Within r2SCAN ΔSCF on r2SCAN+rVV10 geometries, a surface Cu atom (bonded to O; 2.8 Å below the adsorbate-free surface's top heavy atom) beside reacted Si2Cl6 (split into Cl4Si2 (on Cu and O) and 2 × Cl (on Cu)) on bare Cu2O(111) (coverage 0.81 per nm²) (remark: its lab check passed, but had no case like this; another termination may be more stable; the surface is metastable, as it has a lower form; other products may be lower; less sure for a transition metal in a compound) is found to have an initial-state contribution to the substrate-referenced copper 2p3/2 binding-energy shift of -0.25 eV.